Formula  System  Theory  Remark  Net p spin on the atom (in its PAW sphere) [electrons]
baddeleyite-type hafnium dioxide  Ni at the Hf position, charge -1, spin 1/2, about C1 symmetry, nucleus: O with 2 Hf at 2.01 to 2.08 Å and 1 Ni at 2.14 Å, 2.14 Å from the atom with the most spin  HSE  the ground state is unsure  0.057